According to SCAN+rVV10, huanzalaite (WMgO4) (under biaxial strain of -1% in the (001) plane) has a calculated smallest direct gap of 3.835 eV. Experiment gives unstrained WMgO4 (wolframite, P2/c) a band gap of 4.06 eV (direct, optical absorption). At the r2SCAN meta-GGA level, AlInO3 in P6_3/mmc (under 3 GPa) shows a calculated smallest direct gap of 3.468 eV. According to BEEF-vdW, In2Sb2Te3Se3 in Pm (remark: doubtful: the reference from which the result counts may be unsound) has an energy of mixing from InSbTe3 and InSbSe3 in the R3m structure of 13.62 meV/atom. According to DFT (PBEsol), TiAl4GeO10 in Amm2 has a volume of 10 Å³ per atom. At the r2SCAN meta-GGA level, MnSnAl in P42/mmc shows a net moment of 0.9 μB per atom. According to DFT (PBEsol), BiLu2AsO8 in C2 (under biaxial strain of -1.2% in the (001) plane) has an energy relative to the unstrained cell of 2.703 meV/atom and a mean in-plane stress, positive in tension of -3.082 GPa. According to r2SCAN meta-GGA, CaTeF6 in Fm-3m has a volume of 20 Å³ per atom. According to DFT-LDA, Zr2Lu3N4 in P-3m1 has a density of states within about 0.2 eV of the Fermi level of 0.392 states/eV per atom. At the PET-OMat-S (machine-learned potential) level, Sn2AsS in R-3m (-3.6% uniaxial strain along [11-20]) (remark: without LO-TO splitting) shows a top optical phonon of 158 cm⁻¹. According to mBEEF, SnPdF6 in R-3 (under biaxial strain of +0.75% in the (0001) plane) has a density of states within about 0.2 eV of the Fermi level of 0.776 states/eV per atom, an energy relative to the unstrained cell of -0.244 meV/atom and a mean in-plane stress, positive in tension of 0.136 GPa. According to rigid-ion Morse (force field), Sc2MgGeO6 in P-3m1 (under biaxial strain of +1.6% in the (0001) plane) has an energy relative to the unstrained cell of 3.885 meV/atom and a mean in-plane stress, positive in tension of 2.801 GPa. According to r2SCAN meta-GGA, Hg2Mg2Se3Te in P-4m2 (-1.6% biaxial strain in the (100) plane) has a volume of 29 Å³ per atom.